In1 N2 O1 Ta1 in C2/m, under an applied pressure of 12 GPa; DFT-PBEsol; distance from Ta to its farthest first-shell neighbor: 2.061 angstrom; relative volume variation: -5.145 %
1T'-TaTe2, +1% strain applied along the [100] axis; PBE+D3(BJ); distance from Ta to its farthest first-shell neighbor: 2.893 angstrom; average transverse strain: -0.206 %
Al1 O4 Ta1 in Cmc2_1, -0.75% (001) biaxial strain; DFT-PBEsol; distance from Ta to its farthest first-shell neighbor: 2.023 angstrom; ε_⊥ (normal to the (001) plane): 0.918 %
TaNbV2O10 in Pm, +2% uniaxial strain along [010]; DFT-PBE; distance from Ta to its farthest first-shell neighbor: 2.213 angstrom; average transverse strain: -0.607 %
N2 Ta1 W1 in Pmm2, +1% (010) biaxial strain; DFT-PBE; distance from Ta to its farthest first-shell neighbor: 2.240 angstrom; ε_⊥ (normal to the (010) plane): -0.613 %
InTaCl8 in P2, +1.5% biaxial strain in the (010) plane; PBE+D3(BJ); distance from Ta to its farthest first-shell neighbor: 2.576 angstrom; ε_⊥ (normal to the (010) plane): -1.422 %
O5 Ta2 in Cmmm; DFT-PBEsol; distance from Ta to its farthest first-shell neighbor: 2.193 angstrom
C2 Ta1 Zr1 in Pmm2; DFT-PBE; distance from Ta to its farthest first-shell neighbor: 2.290 angstrom
Mo3 S6 Se2 Ta1 in Pm, +2% (001) biaxial strain; PBE+D3(BJ); distance from Ta to its farthest first-shell neighbor: 2.577 angstrom; ε_⊥ (normal to the (001) plane): -0.583 %
Nb2 Ru4 Ta1 Ti1 in Amm2, under an applied pressure of 4 GPa; DFT-r2SCAN; distance from Ta to its farthest first-shell neighbor: 3.284 angstrom; relative volume variation: -1.548 %
Bi1 O6 Pb2 Ta1 in Amm2, -3% (100) biaxial strain; DFT-PBEsol; distance from Ta to its farthest first-shell neighbor: 1.926 angstrom; ε_⊥ (normal to the (100) plane): 2.003 %
As1 P1 Ta2 in Imm2, +1.6% (100) biaxial strain; DFT-PBEsol; distance from Ta to its farthest first-shell neighbor: 2.624 angstrom; ε_⊥ (normal to the (100) plane): -1.317 %
Si4 Ta1 Ti3 in Pmmm, +3% (001) biaxial strain; DFT-r2SCAN; distance from Ta to its farthest first-shell neighbor: 2.912 angstrom; ε_⊥ (normal to the (001) plane): -2.965 %
Co8 Ir1 Ta2 Ti1 in Cm, +1% (001) biaxial strain; DFT-PBE; distance from Ta to its farthest first-shell neighbor: 2.655 angstrom; ε_⊥ (normal to the (001) plane): -0.543 %
O10 Ta3 V1 in Pm, under an applied pressure of 3 GPa; DFT (LDA); distance from Ta to its farthest first-shell neighbor: 2.230 angstrom; relative volume variation: -2.791 %
H2 Sc1 Ta1 in Pmmm; DFT-PBEsol; distance from Ta to its farthest first-shell neighbor: 1.901 angstrom
TaMn3Zn4 in Cmmm, -0.75% biaxial strain in the (100) plane; DFT-PBEsol; distance from Ta to its farthest first-shell neighbor: 2.777 angstrom; ε_⊥ (normal to the (100) plane): 1.238 %
M'-YTaO4, -0.75% (001) biaxial strain; DFT-PBEsol; distance from Ta to its farthest first-shell neighbor: 2.204 angstrom; ε_⊥ (normal to the (001) plane): 0.519 %
N8 Nb4 Ta3 V1 in Cm, +1.2% (001) biaxial strain; DFT-r2SCAN; distance from Ta to its farthest first-shell neighbor: 2.244 angstrom; ε_⊥ (normal to the (001) plane): -0.506 %
Mo2 Nb1 Ta1 in P2/m, +2.4% strain applied along the [100] axis; DFT-PBEsol; distance from Ta to its farthest first-shell neighbor: 2.869 angstrom; average transverse strain: -0.885 %
TaWCN in Pmm2; DFT-PBEsol; distance from Ta to its farthest first-shell neighbor: 2.219 angstrom
TaNbO5 in Pmc21, -1.5% biaxial strain in the (001) plane; DFT-r2SCAN; distance from Ta to its farthest first-shell neighbor: 2.046 angstrom; ε_⊥ (normal to the (001) plane): 0.975 %
S4 Ta3 in C2/m, -2% strain applied along the [100] axis; DFT-PBE; distance from Ta to its farthest first-shell neighbor: 2.841 angstrom; average transverse strain: 0.595 %
Sc2TaNbO8 in P2, +2.4% uniaxial strain along [100]; DFT-PBEsol; distance from Ta to its farthest first-shell neighbor: 2.132 angstrom; average transverse strain: -0.978 %
C2 Nb1 Ta1 in C2/m, -1.6% strain applied along the [001] axis; DFT-r2SCAN; distance from Ta to its farthest first-shell neighbor: 2.235 angstrom; average transverse strain: 0.405 %
Mo1 O8 Ta1 V1 in Cm, -1.5% (010) biaxial strain; DFT-PBEsol; distance from Ta to its farthest first-shell neighbor: 2.058 angstrom; ε_⊥ (normal to the (010) plane): 0.823 %
Si4 Ta1 Ti1 in P2_1/m, +1% (001) biaxial strain; DFT (LDA); distance from Ta to its farthest first-shell neighbor: 2.825 angstrom; ε_⊥ (normal to the (001) plane): -0.708 %
Ta1 W6 in Fmmm, -2% (010) biaxial strain; DFT-PBE; distance from Ta to its farthest first-shell neighbor: 2.786 angstrom; ε_⊥ (normal to the (010) plane): 1.724 %
Hf1 O8 Si2 Ta1 in C2/m, -1.5% (100) biaxial strain; r2SCAN+D3(BJ); distance from Ta to its farthest first-shell neighbor: 2.038 angstrom; ε_⊥ (normal to the (100) plane): 1.696 %
Ge2 Ta1 Ti1 in Pmm2; DFT-PBEsol; distance from Ta to its farthest first-shell neighbor: 2.992 angstrom
Mo3 S8 Ta1 in Pmm2, -0.8% strain applied along the [001] axis; r2SCAN+D3(BJ); distance from Ta to its farthest first-shell neighbor: 2.437 angstrom; average transverse strain: 0.155 %
Ge4 Ta1 V1 in Pmc2_1, +2% strain applied along the [001] axis; DFT-r2SCAN; distance from Ta to its farthest first-shell neighbor: 2.932 angstrom; average transverse strain: -0.537 %